Simulation summary

| Formula | Symmetry | Method | Result | experiment |
|---|---|---|---|---|
| CsTbSiS4 | P212121, orthorhombic | r²SCAN+rVV10 and r²SCAN | strongest Raman line 407 cm-1; strongest Raman line percent of area 37; strongest Raman line efficiency 320 ×10⁻⁹ per cm per sr; total Raman efficiency 880 ×10⁻⁹ per cm per sr; mean electronic permittivity 4.33 | - |
| Mg5CdO6 | C2/m, monoclinic | r2SCAN | strongest Raman line 589 cm-1; strongest Raman line percent of area 37; strongest Raman line efficiency 18 ×10⁻⁹ per cm per sr; total Raman efficiency 48 ×10⁻⁹ per cm per sr; mean electronic permittivity 3.35 | - |
| GeI2 | P63mc, hexagonal | r²SCAN+rVV10 and r²SCAN | strongest Raman line 105 cm-1; strongest Raman line percent of area 86; strongest Raman line efficiency 3200 ×10⁻⁹ per cm per sr; total Raman efficiency 3700 ×10⁻⁹ per cm per sr; mean electronic permittivity 7.26 | - |
| Ge2SeS3 | Cm, monoclinic | r²SCAN+rVV10 and r²SCAN | strongest Raman line 305 cm-1; strongest Raman line percent of area 26; strongest Raman line efficiency 1300 ×10⁻⁹ per cm per sr; total Raman efficiency 4800 ×10⁻⁹ per cm per sr; mean electronic permittivity 4.76 | - |
| PtO2 | P63mc | r²SCAN+rVV10 and r²SCAN | strongest Raman line 525 cm-1; strongest Raman line percent of area 62; strongest Raman line efficiency 1500 ×10⁻⁹ per cm per sr; total Raman efficiency 2500 ×10⁻⁹ per cm per sr; mean electronic permittivity 7.60 | - |
| MgZnGeO4 | P4122, tetragonal | r2SCAN | strongest Raman line 729 cm-1; strongest Raman line percent of area 41; strongest Raman line efficiency 45 ×10⁻⁹ per cm per sr; total Raman efficiency 110 ×10⁻⁹ per cm per sr; mean electronic permittivity 3.55 | - |
| Cu2InAlSe2S2 | C2, monoclinic | r2SCAN | strongest Raman line 207 cm-1; strongest Raman line percent of area 34; strongest Raman line efficiency 5700 ×10⁻⁹ per cm per sr; total Raman efficiency 17000 ×10⁻⁹ per cm per sr; mean electronic permittivity 7.67 | - |
| BaZrF6 | Cmme | r2SCAN | strongest Raman line 555 cm-1; strongest Raman line percent of area 40; strongest Raman line efficiency 30 ×10⁻⁹ per cm per sr; total Raman efficiency 75 ×10⁻⁹ per cm per sr; mean electronic permittivity 2.45 | - |
| cubic Laves phase HfZn2 | - | r2SCAN | strongest Raman line 116 cm-1 | - |
| 33R-SiC | - | r2SCAN | strongest Raman line 789 cm-1; strongest Raman line percent of area 32; strongest Raman line efficiency 49 ×10⁻⁹ per cm per sr; total Raman efficiency 150 ×10⁻⁹ per cm per sr; mean electronic permittivity 6.61 | SiC (3C, F-43m): electronic permittivity = 6.38 (infrared transmission) |
| half-Heusler FeZrTe | - | r2SCAN | strongest Raman line 237 cm-1; strongest Raman line percent of area 77; strongest Raman line efficiency 8600 ×10⁻⁹ per cm per sr; total Raman efficiency 11000 ×10⁻⁹ per cm per sr; mean electronic permittivity 18.62 | - |
| c-Na3PSe4 | - | r2SCAN | strongest Raman line 225 cm-1; strongest Raman line percent of area 53; strongest Raman line efficiency 1600 ×10⁻⁹ per cm per sr; total Raman efficiency 3000 ×10⁻⁹ per cm per sr; mean electronic permittivity 4.71 | - |